1. free-standing Al2O3(-201) (θ parent phase, C2/m, thickness of 6 cation layers), orientation given in the axes of a 11.8 × 2.9 × 5.6 Å cell, both faces clean: one-shot HSE06 on r2SCAN+rVV10 orbitals and geometries (remark: this method missed its lab check; the k-mesh can miss a band edge) mean bulk-based ionization potential (IP) of the top and bottom surfaces 9.10 eV
2. conversion of one adsorbed N2H4 to 2 adsorbed NH2 species on the molybdenum (110) surface precovered by (CH3)3CN at an areal density of 1.7 per nm², A = 1.75 nm²: rev-vdW-DF2 (remark: this method missed its lab check on clean surfaces' barriers) reaction barrier measured from the adsorbed reactant 0.23 eV, activation barrier for the back reaction starting from separately adsorbed products 2.99 eV
3. a-InGaZnO4 (low density, 4.75 g/cc), O atom (bonded to 1 In and 2 Ga; 2.92 Å from the defect) at interstitial H (charge -1; as H on metal; nearest metals Zn at 1.7 Å, In at 2.1 Å, Zn at 2.9 Å, In at 2.9 Å and Ga at 3.3 Å): r²SCAN (remark: such values missed their lab check; a learned potential made the glass; usually not the lowest form at this charge) ¹⁷O C_Q 5.24 MHz, electric field gradient asymmetry parameter 0.45
4. amorphous In-Zn oxide (In:Zn = 1:3), O vacancy (charge +1; the missing O was bonded to 4 Zn; nearest metals Zn at 1.9 Å, Zn at 2.1 Å, Zn at 2.3 Å, Zn at 2.4 Å and Zn at 3.4 Å): HSE06 (remark: not checked against measurements; a learned potential made the glass; the structure isn't a minimum in HSE06; it may ionize in a larger cell) energy relative to the average of the two neighboring charge states (positive if this form is never stable) 0.57 eV
5. baddeleyite (ZrO2), silicon on the zirconium site, total magnetic moment 1 μB for q = -1 and 0 μB for q = -2: r²SCAN (remark: one charge would lose its carrier to a band; this method missed its lab check) ε(-1/-2) − Ev 4.20 eV, Ec − ε(-1/-2) -0.04 eV
6. substitutional Ta on the Ti site at the 180° domain wall lying in the (100) plane of tetragonal PbTiO3, epitaxially strained to SrTiO3 (a and b fixed), charge state q = +1, defect at fractional coordinates (0.5, 0.5, 0.5) of the non-polar parent cell, one defect per 65 Å² of wall, planar wall motion: r2SCAN+rVV10 (remark: not checked against measurements) DW migration barrier, defect-free, same wall area 0.317 eV
7. reaction HCl* → Cl* + H* on Si-terminated tetragonal MoSi2(112) precovered with 3.2 CH per nm², A = 1.24 nm²: optB88-vdW//rev-vdW-DF2 (remark: the same calculation in rev-vdW-DF2 missed its lab check on clean surfaces' barriers) reaction barrier measured from the adsorbed reactant 0.03 eV, activation barrier for the back reaction starting from separately adsorbed products 2.20 eV, transition-state energy relative to that on the clean surface, both referenced to the gas phase -0.25 eV
8. the gas-phase dissociative electron attachment e⁻ + B(OMe) → B⁻ + OCH3: PBE0-D3(BJ)//ωB97X-D3(BJ) (remark: not checked against measurements) thermochemical threshold Eth(0 K) 5.64 eV
9. gaseous RuI3⁺, quintet, cation of: ruthenium triiodide: ωB97X-D3(BJ) (remark: a ground state's spin is unsure) ZPE 0.058 eV
10. the reaction Ni(CO)2* → Ni(CO)* + CO* on Si-terminated NiSi2(111): rev-vdW-DF2 (remark: this method puts whole depositions too far uphill) ΔE of reaction with adsorbates at infinite separation 0.45 eV
11. Hf0.5Zr0.5O2 in the polar orthorhombic Pca2_1 structure with V replacing 12.5% of the cations and 3.12% of the cation sites left empty for charge compensation, zero stress, one Zr14Hf13V4O64 SQS supercell, coherent switching, oxygen moving across the cation planes, Pbcm pathway: PBEsol (remark: the same calculation in r2SCAN+rVV10 missed its lab check; real films switch at far lower fields) intrinsic coercive field for forward switching, from the steepest slope of the energy path 15.3 MV/cm, backward intrinsic coercive field (maximum-slope estimate from the switching path) 27.0 MV/cm
12. gaseous ZrCpCl, name: chloro(cyclopentadienyl)zirconium: ωB97X-D3(BJ) ZPE 2.307 eV
13. CO2(a) → CO(a) + O(a) on the Ru(10-15) facet: harmonic transition-state theory on rev-vdW-DF2 (remark: this method missed its lab check on barriers) log10(kf/s⁻¹) at 200 °C 7.7, log10(kf/s⁻¹) at 300 °C 8.6, log10(kf/s⁻¹) at 400 °C 9.3, log10 of the reverse rate coefficient in s⁻¹ per surface site at 300 °C, for unit coverages of the reacting species -0.4, base-10 logarithm of the reactive sticking coefficient at 300 °C 0.0
14. amorphous In-Ga-Zn oxide (In:Ga:Zn = 1:1:4), H atom (neighbours Zn at 1.78 Å (which has 4 O), Zn at 1.79 Å (3 O); nearest O at 2.38 and 2.42 Å) with the most spin in its sphere at interstitial H (charge 0; as H on metal; nearest metals Zn at 1.8 Å, Zn at 1.8 Å, Ga at 3.1 Å, In at 3.1 Å and Zn at 3.2 Å): HSE06 on r2SCAN geometries (remark: a learned potential made the glass; the structure isn't a minimum in HSE06; this form is never the stable one in HSE06) l = 0 component of the spin population in the atom's PAW augmentation sphere 0.207 electrons
15. the reactant complex of the gas-phase oxygen transfer RhCl(CO) + N2O → RhOCl(CO) + N2, triplet: PW6B95-D3(BJ)//ωB97X-D3(BJ) (remark: not checked against measurements) H − H(separated reactants) at 298 K -22.3 kJ/mol
16. the aqueous cleavage of the Si-N bond of Si(OH)3-NH2 (a cluster model of silicon nitride) by water (helped by HF), 3 further explicit waters, etchant at 1 mol/L, associative path: PBE0-D3(BJ)/SMD//B3LYP-D4 (remark: this method missed its lab check; another path, with a much lower barrier, may be taken instead; ωB97M-V's Si-N barriers are far below those from measured etch rates) Gibbs free energy barrier at 25 °C (largest rise from the reactants or any preceding minimum) 21.3 kJ/mol, log10 k (Eyring, per bond, k in s⁻¹, 25 °C, 1 M etchant) 9.1
17. monoclinic HfO2 in P21/c, No. 14, interstitial tantalum atom, total magnetic moment 0 μB for q = +1 and 1 μB for q = 0: HISS (remark: a lower electronic state was found; such values missed their lab check) vertical optical transition energy for electron ionization at q = 0 2.15 eV
18. α-cristobalite SiO2(101) slab with single (Q3) silanols at a coverage of 4.9 nm⁻², C atom (in a molecule with no bond to the surface; bonded to 3 F and C) of intact adsorbed CF3COOH, surface concentration Γ = 0.61 nm⁻²: PBEsol ΔSCF on r2SCAN+rVV10 geometries (remark: not checked against measurements) BE(C 1s) − BE(C 1s, C bonded to 3 F and C in CF3COOH gas) -0.55 eV
19. gaseous Rh(allyl)(CO)2⁻, doublet, anion of: (allyl)dicarbonylrhodium: ωB97X-D3(BJ) Hirshfeld atomic charge of Rh 0.08 e, Hirshfeld charge of the allyl group -0.47 e, minimum Hirshfeld charge on a single CO ligand -0.31 e, most positive stockholder (Hirshfeld) charge on a single carbon monoxide ligand -0.30 e, Hirshfeld spin population on the Rh atom 0.24, Hirshfeld spin population on the allyl ligand 0.27
20. threefold-coordinated Si atom with one dangling bond and three C neighbours, near the interface between SiO2 and 4H-SiC(1-100), 0.4 Å from interface 2, 4H-SiC side: r²SCAN (remark: one site in one model; shallow levels aren't counted; a nearby site is lower; a lower state of another sort isn't counted) stable charge state in the p-type limit (EF at the top of the 4H-SiC valence band) 1 e, equilibrium charge state at EF = EC in 4H-SiC -1 e
21. Ge:Sb (Fd-3m, [Sb] = 6.8×10²⁰ cm⁻³, 1.56% of Ge sites), periodic neutral impurities, r2SCAN lattice of the undoped host, spin-orbit coupling neglected, conduction band minimum taken at the L point: HSE06 on r2SCAN geometries (remark: this method missed its lab check; the band edge that is followed isn't the host's outermost in this method) calculated shift in bandgap energy from the undoped to the doped crystal (host-like band edges) -0.021 eV
22. electron-impact ion-pair formation from gas-phase SiFCl2I giving SiFClI⁺ and Cl⁻: B2GP-PLYP-D3(BJ)//ωB97X-D3(BJ) (remark: not checked against measurements) thermochemical threshold Eth(0 K) 8.86 eV
23. a-Si3N4 with an areal density of 4.3 per nm² for NH2 and 4.3 per nm² for NH, triethylaluminium adsorbed, cell footprint 1.16 nm², gas pressure set to 10 Pa: transition-state theory on optB88-vdW//r2SCAN+rVV10 (remark: not checked against measurements; one patch of a glass that a learned potential made; the slab has a lower form) log10 of the fractional coverage of physisorbed or chemisorbed intact molecules in equilibrium with the gas at 250 °C, not counting reactions 0.0
24. O vacancy occupied by two H in amorphous In-Ga-Zn oxide with In:Ga:Zn = 4:1:1: r²SCAN (remark: a learned potential made the glass; not checked against measurements; in r2SCAN it would probably ionise first at some sites) standard deviation of the minimum single-jump activation energy across sites (H hopping among metals, charge 0) 0.29 eV
25. surface reaction CH3NCHC(CH2)O* → CH3NCC(CH2)O* + H* on the Ni-terminated δ-Ni2Si(100) surface (axes b < a < c): optB88-vdW//rev-vdW-DF2 (remark: not checked against measurements) ΔE of reaction with adsorbates at infinite separation 0.81 eV
26. amorphous InGaZnO_x (In/Ga/Zn molar ratio 3/1/1), O atom (bonded to 2 In and 1 Ga; to 3 In and 1 Ga without the defect; 2.41 Å from the defect) at an O vacancy (charge +2; the missing O was bonded to 4 In; nearest metals In at 2.4 Å, Ga at 2.4 Å, In at 2.6 Å, In at 2.7 Å and In at 2.7 Å): r²SCAN (remark: such values missed their lab check; a learned potential made the glass; the structure isn't a minimum in HSE06) ¹⁷O C_Q 1.32 MHz, electric field gradient asymmetry parameter 0.39
27. β-ZrF4(100) with one added ZrF4 unit, ligand transfer F* + Hacac → acac* + HF, which hands acac to the added Zr atom (originally bonded to 6 F), 1.54 nm² cell: ωB97M-V//r2SCAN+rVV10 (remark: not checked against measurements; a surface atom is also pulled from its site) reaction energy at infinite separation of both reactants and products -0.66 eV, reaction energy to the adsorbed products, referenced to the separated reactants, excluding desorption -1.38 eV, E_des(product) 0.73 eV
28. one Al atom on free-standing pristine monolayer 1H-MoTe2, where it lands: r2SCAN+rVV10 net Bader charge of Al 0.77 e, Al magnetic moment (Hirshfeld) 0.00 μ_B, total magnetization 1 μ_B, minimum Al–Te distance 2.84 Å
29. the gas-phase ion-pair formation e⁻ + TeH(NHMe) → TeH⁻ + NHMe⁺ (rearranged) + e⁻: CCSD(T)//ωB97X-D3(BJ) (remark: not checked against measurements) thermochemical threshold Eth(0 K) 5.85 eV
30. otherwise clean GaN(10-10) surface, reaction CH3* + H* → CH4(g) (recombinative desorption) at two bonded surface atoms (Sc-CH3 and N-H), surface supercell of 1.32 nm²: r2SCAN+rVV10 d(C–H) at the TS (bond formed) 1.46 Å, d(Sc–C) at the TS (bond cleaved) 2.34 Å, d(N–H) at the TS (bond cleaved) 1.34 Å, lower bound on ν_imag at the transition state 1388 cm^-1
31. oxygen vacancy (V_O) in amorphous indium zinc oxide with In:Zn = 1:1, 162-atom supercell, sample 6, EF at the CBM, referenced to ½O2: DD-PBE0 (remark: a learned potential made the glass; not checked against measurements) sum of the lowest formation energy and the long-range migration barrier, charge +2 3.72 eV
32. CF3CH2OH⁺ → F⁺ + CF2CH2OH in the gas phase, parent molecule: 2,2,2-trifluoroethanol: ωB97M-V//ωB97X-D3(BJ) (remark: not checked against measurements) dissociation energy at 0 K 11.94 eV